DFT results

r²SCAN predicts that Ba₈PdAu₂P in P2/m, monoclinic has an avg. Bader vol. (Ba) of 44.9 Å^3, an avg. Bader vol. (Pd) of 50.7 Å^3, an avg. Bader vol. (Au) of 57.5 Å^3 and an avg. Bader vol. (P) of 46.0 Å^3.
r²SCAN predicts that Pd₂Cu₂Ag₂Au in C2/m, monoclinic has a cell volume per atom of 15.0 Å3/atom.